Computed values

According to r2SCAN+rVV10, LiLaBi2 [P4/nmm] has a shear modulus of 26.1 GPa, a Young's modulus of 65.8 GPa, a Poisson ratio of 0.26, a density of 8.29 g/cm³, a hydrostatic bulk modulus of 40.2 GPa and a universal anisotropy index of 2.0.
At the DFT (r2SCAN) level, NiAuZn2 [P4/mmm] shows a shear modulus of 27.9 GPa, a Young's modulus of 78.8 GPa, a Poisson ratio of 0.41, a density of 11.8 g/cm³, a hydrostatic bulk modulus of 150 GPa and a universal anisotropy index of 23.
According to DFT (r2SCAN), RhAu2Zn [P4/mmm] has a shear modulus of 52.1 GPa, a Young's modulus of 142 GPa, a Poisson ratio of 0.36, a density of 15 g/cm³, a hydrostatic bulk modulus of 173 GPa and a universal anisotropy index of 0.97.
According to DFT (r2SCAN), Ir3Te4Se2 [C2/m] has a shear modulus of 56.9 GPa, a Young's modulus of 144 GPa, a Poisson ratio of 0.27, a density of 10.2 g/cm³, a hydrostatic bulk modulus of 97.8 GPa and a universal anisotropy index of 0.47.
At the DFT (r2SCAN) level, BaTa2Nb2O6 [P4/mmm] shows a shear modulus of 131 GPa, a Young's modulus of 328 GPa, a Poisson ratio of 0.25, a density of 9.05 g/cm³, a hydrostatic bulk modulus of 214 GPa and a universal anisotropy index of 0.27.
According to DFT (r2SCAN), PuH2CP2O6 [C2/m] has a shear modulus of 32.2 GPa, a Young's modulus of 79.1 GPa, a Poisson ratio of 0.23, a density of 4.92 g/cm³, a hydrostatic bulk modulus of 44.8 GPa and a universal anisotropy index of 0.79.
At the r2SCAN+rVV10 level, β-CsCl shows a shear modulus of 6.3 GPa, a Young's modulus of 16.7 GPa, a Poisson ratio of 0.33, a density of 3.37 g/cm³, a hydrostatic bulk modulus of 16.2 GPa and a universal anisotropy index of 6.3. Experimentally, it has a density of 3.23 g/cm³ (halite type, high-temperature phase). Experimentally, CsCl (CsCl type, Pm-3m) has a shear modulus of 9.91 GPa (293 K, Hill average from single-crystal constants, ultrasonic pulse). Experimentally, CsCl (Pm-3m) has a Poisson's ratio of 0.27 and a bulk modulus of 17.1 GPa (piston volume). Experimentally, CsCl (cubic, Pm-3m) has a Young's modulus of 25 GPa (polycrystal, 293 K).
According to DFT (r2SCAN), CuPdAsS2 [Cmc21] has a shear modulus of 39.8 GPa, a Young's modulus of 106 GPa, a Poisson ratio of 0.33, a density of 5.82 g/cm³, a hydrostatic bulk modulus of 103 GPa and a universal anisotropy index of 0.46.